Calculated properties

## NbIr [Pmma, No. 51], on the lattice of WIr
PBEsol+SOC results
remark: doubtful
average v$_{F}$: 4.307 10⁵ m/s

## Ta$_{3}$HfC$_{4}$ [I4/mmm, No. 139]
PET-OMAD-S (machine-learned potential) results
atomic volume: 11.2 A^3/atom